Calculated properties

ordered CdSe0.8Te0.2 (space group No. 119); GGA-PBE; harmonic average of the effective mass of holes over crystal directions 0.132 m_e
ScBN2 (space group P3m1); GGA-PBE; harmonic average of the effective mass of holes over crystal directions 1.138 m_e
GaInO3 (space group No. 161), -1.5% biaxial strain parallel to (0001); GLLB-SC (remark: doubtful); harmonic average of the effective mass of holes over crystal directions 1.735 m_e
Cl6InK3 (space group No. 225), at 1.5 GPa; GGA-PBEsol (remark: doubtful); harmonic average of the effective mass of holes over crystal directions 1.875 m_e
O6PbSnSrTi (space group No. 99), keeping the BaSrTiSnO6 lattice; GGA-PBE (remark: doubtful); harmonic average of the effective mass of holes over crystal directions 1.488 m_e
AlGaO3 (space group No. 167); GGA-PBE; harmonic average of the effective mass of holes over crystal directions 0.816 m_e
Cd2Zn6S7Se (space group P3m1); PW91; harmonic average of the effective mass of holes over crystal directions 0.539 m_e
ORbTl (space group No. 129); PBEsol+D3(BJ); harmonic average of the effective mass of holes over crystal directions 0.951 m_e
magnesium metagermanate (space group No. 12), +2% biaxial strain parallel to (001); GGA-PBEsol; harmonic average of the effective mass of holes over crystal directions 3.008 m_e; average in-plane stress (tensile positive) 5.117 GPa
KLaO6Ti2 (space group No. 38), [001]–[100] shear strain: +2.4%; PBE+U (remark: doubtful); harmonic average of the effective mass of holes over crystal directions 1.264 m_e
BaCdCl2F2 (space group No. 166); GGA-PBE (remark: doubtful); harmonic average of the effective mass of holes over crystal directions 8.415 m_e
CO4Si (space group No. 150); MS2; harmonic average of the effective mass of holes over crystal directions 1.611 m_e
CaAl2HfO6 (space group Imm2); AM05; harmonic average of the effective mass of holes over crystal directions 1.148 m_e
O3-NaO2Sc; mBJ (remark: doubtful); harmonic average of the effective mass of holes over crystal directions 1.367 m_e
Ge2Si (space group No. 44), at 8 GPa; GGA-PBE; harmonic average of the effective mass of holes over crystal directions 0.140 m_e
ordered Al0.6In0.4P0.6Sb0.4 (space group No. 8); GGA-PBE (remark: doubtful); harmonic average of the effective mass of holes over crystal directions 0.168 m_e